LDA run on Ti3Sn, (110) film, about 10 Å thick, with Si for the outermost Sn finished: DOS within ~0.2 eV of EF = 1.311 states/eV per atom, maximum local spin moment = 0.000 μ_B
SCAN+rVV10 run on (010) ordered Ta0.5Nb0.5P surface (No. 7), film thickness 4.7 Å (remark: doubtful) finished: work function = 4.65 eV
GGA-PBEsol run on (001) Fe2Mn5 surface (No. 15), film thickness 6.2 Å (remark: doubtful) finished: work function = 4.25 eV
GGA-PBEsol run on (110) L21 AlCo2Mn surface, film thickness 8.0 Å finished: DOS within ~0.2 eV of EF = 0.953 states/eV per atom, spin polarisation in the vicinity of the Fermi level = 28.55 %, maximum local spin moment = 3.010 μ_B
vdW-DF-cx run on ZnCuPt2 (No. 123), neutral platinum monovacancy, 32-atom cell, μi = μi(pure element) (remark: doubtful: it includes the strain energy of another functional's geometry) finished: defect formation enthalpy ΔHf = 2.07 eV
HSE run on W6Mo2Nb2Ta (No. 8) finished: DOS within ~0.4 eV of EF = 0.361 states/eV per atom
r²SCAN run on CsICl6 (R-3m), neutral Cs vacancy, 32-atom cell, from the pure elements finished: defect formation enthalpy ΔHf = 5.89 eV
PET-OMat-S (machine-learned potential) run on Ga3AgSr2Ge4 (No. 115), neutral gallium self-interstitial, 30-atom cell, μi = μi(pure element) finished: defect formation enthalpy ΔHf = 1.32 eV
N12 run on PtNiO2 (R-3m) (remark: not the ground state) finished: magnetic moment = 0.26 μ_B/atom
PET-OMat-S+D3(BJ) (machine-learned potential) run on Sb2SSe2 (No. 166) finished: lowest q = 0 optical phonon frequency ν_opt (minus sign if imaginary) = 48.93 cm⁻¹
HSE run on Ga6RhY2 (No. 147), neutral rhodium-on-gallium antisite, 27-atom cell, μi = μi(pure element) (remark: doubtful: it includes the strain energy of another functional's geometry) finished: defect formation enthalpy ΔHf = -0.94 eV
rev-vdW-DF2 run on (101) Al5AuRu4 surface (No. 123), film thickness 8.9 Å finished: DOS within ~0.2 eV of EF = 0.656 states/eV per atom
LDA run on Ni4PdSc (No. 216) finished: DOS within ~0.4 eV of EF = 1.321 states/eV per atom
HSE run on Hg3MgSe2Te2 (No. 35), neutral mercury-on-magnesium antisite, 32-atom supercell finished: calculated maximum gap around the Fermi energy = 0.426 eV, calculated highest occupied to lowest unoccupied eigenvalue gap = 0.426 eV
HSE run on AlRh5, (101)-oriented film, parent-cubic {331} orientation, with a thickness of about 11 Å finished: DOS within ~0.2 eV of EF = 0.757 states/eV per atom
SCAN+rVV10 run on AgSn2Sb (R-3m), (11-20) surface, 6.3 Å film (remark: doubtful: the cell's symmetry or starting geometry may have kept it from a lower structure) finished: work function = 4.27 eV